Simulation summary

Al$_{3}$NiRu in I4mm was studied in r²SCAN, where its V/N equals 13 Å^3/atom.